Simulation summary

Formula	Space group	Case	Method	Remark	Result
OH-covered a-SiO2 with 4.1 OH nm⁻²	-	reaction O-H* + O-SiH2I* → (O)2SiH2* + HI (later ligand exchange; following O-H* + SiH2I2 → O-SiH2I* + HI; the grafted Si is bonded to one O of the surface), slab model with a 1.45 nm² lateral cell	transition-state theory on rev-vdW-DF2//r²SCAN+rVV10	r2SCAN+rVV10 missed its lab check on barriers; one patch of a glass that a learned potential made	log10 of k in 1/s for the activated step at a temperature of 100 °C 2.0; log10 of k in 1/s for the activated step at a temperature of 200 °C 3.9; log10 of k in 1/s for the activated step at a temperature of 300 °C 5.1; log10 of k in 1/s for the activated step at a temperature of 400 °C 5.9
H interstitial in 4:2:3 (In:Ga:Zn) amorphous In-Ga-Zn oxide	-	168-atom model no. 3, EF = E_CBM, chemical potential from ½H2	HISS	a learned potential made the glass; not checked against measurements; includes a lasting rearrangement of the glass	minimum E_form over sites (q = -1, hydroxyl next to 2 trapped electrons) -0.98 eV
added Cu atom in a-TaN	-	largest-void insertion with ionic relaxation, mean of the per-site values	PBEsol on r²SCAN geometries	not checked against measurements; a learned potential made the glass	formation energy with μ_Cu = E(bulk Cu) 0.78 eV
thiophene adsorbed on fluorinated α-Al2O3(0001), with 15.3 bridging F per nm²	-	adsorbed without dissociation, 0.73/nm²	r²SCAN+rVV10	not checked against measurements	ΔE_ads (negative means binding) -0.35 eV
single In atom on a freestanding h-BN sheet, one layer thick, with a divacancy	-	initial adsorption site, periodic layer of 70 atoms per supercell	r²SCAN+rVV10	-	ε_HOMO relative to E_vac on the atom's side -4.80 eV; E_LUMO − E_vac (atom side) -3.48 eV
H interstitial in amorphous Ga-Zn-O (Ga:Zn = 2:1)	-	168-atom model no. 3, EF = E_CBM, chemical potential from ½H2	r2SCAN	a learned potential made the glass; not checked against measurements	formation energy of the energetically most favourable site, charge +1 -0.76 eV; lowest formation energy over sites at charge -1, considering only hydride configurations at -1 0.37 eV
Cl-terminated Si(001)-(2×1) stepped surface whose SB step edges are rebonded	-	reaction PH3(g) + Cl* → PH2* + HCl(g) (exchange with a surface group; the two bonds swap partners) at a surface Si atom that is rebonded to a step, slab model with a 4.73 nm² lateral cell	HSE06-D3(BJ)//r²SCAN+rVV10	not checked against measurements; a higher saddle may lie on the way; the saddle covers only a later part of the step	energy barrier measured from the adsorbed state 0.94 eV; ETS − E(separated reactants) 0.56 eV; Eb,rev referenced to the adsorbed products 0.13 eV
Ge	Fd-3m	indium on a germanium site at a coherent twin boundary (CTB) on (111), q = 0, including its carrier, as in heavily doped material	r²SCAN (VASP)	-	Bader charge of In at the site nearest the fault plane 0.4 e; closest indium–germanium contact at the position nearest the plane of the fault 2.568 angstrom; In off-site displacement (site nearest the fault plane) 0.02 angstrom; Bader charge on In in the bulk-like region far from the fault 0.4 e; shortest nearest-neighbour distance d(In–Ge) at a site remote from the fault 2.561 angstrom; In off-site displacement (far from the fault plane) 0.00 angstrom